DFT results

formula  space group  theory  energy relative to the composition-weighted average of AgGaS2 and AgGaO2 in their I-42d forms [meV/atom]
Ag2Ga2OS3  C2  GGA-PBEsol  26.88